Simulation summary

We ran r²SCAN on substitutional Co on Ti sites at the (011) twin boundary of C54-TiSi₂ (most stable site, one solute atom per 1.13 nm², with a the shortest axis and c the longest) and found that its distance between the cobalt solute and its closest silicon neighbor is 2.41 angstrom, its distance between the cobalt solute and its closest titanium neighbor is 3.18 angstrom, its Bader charge of the Co solute is -0.20 e, its local magnetic moment of the Co solute from Hirshfeld analysis is 0.00 Bohr magnetons and its cobalt solute atomic volume from Voronoi analysis is 13.5 Å^3.